DFT results

## AuInSb2 (space group No. 156)
PET-OMAD-S (machine-learned potential) results
remark: without LO-TO splitting
highest Γ-point phonon frequency: 170 cm⁻¹